Calculated properties

gallium(III) chloride (GaCl₃) (Cmce, orthorhombic), (001) slab
functional: band alignment (HSE06, as a correction to r2SCAN+rVV10)
remark: about 0.4 eV more on a face of like energy
VBO for holes coming from GaAs (HSE06, most stable face): 3.47 eV